[HSE] As vacancy near the interface of Al₂O₃ on cation-terminated In₀.₅Ga₀.₅As(001), 1.9 Å into the In0.5Ga0.5As from interface 2, the lower cation-terminated (001) face of In0.5Ga0.5As against Al2O3, at a site bonded to 2 Ga + 2 In (remark: one site in one model; one charge is only metastable; includes a wider rearrangement of the stack; this method missed its lab check; includes rebonding): vertical level above valence band of In0.5Ga0.5As (charge -2 to -1) = 0.56 eV, relaxation energy after the vertical transition (charge -2 to -1) = 1.12 eV, mass-weighted displacement ΔQ between the charge states (-1/-2) = 27.2 amu^½ Å